## monoclinic ZrO2 (P2_1/c, No. 14), pair made of a La-on-Zr substitution and a Nb-on-Zr substitution (LaZr–NbZr), charge -1, spin 1/2, about C1 symmetry, nucleus: Zr with 7 O at 2.06 to 2.27 Å, 3.4 Å from the atom with the most spin
DFT-HSE06 results
remark: not checked against measurements
quadrupole coupling eQVzz/h of ⁹¹Zr: -23.7 MHz
field-gradient asymmetry η: 0.10